First-principles data

Fe-Pt compound FePt<sub>3</sub> in Pmmn by r2SCAN meta-GGA -> D(E<sub>F</sub>) 0.65 per eV per atom